{"compound": "AlF3/Cu(111), clean surface", "system": "adsorbed as the whole molecule, 1.14 per square nanometre", "method": "r2SCAN+rVV10", "shortest bond length between an Al atom of the adsorbate and an Cu atom of the surface [Å]": 2.52, "shortest bond length between an F atom of the adsorbate and an Cu atom of the surface [Å]": 2.27, "largest change in Al–F bond distance upon adsorption [Å]": 0.068}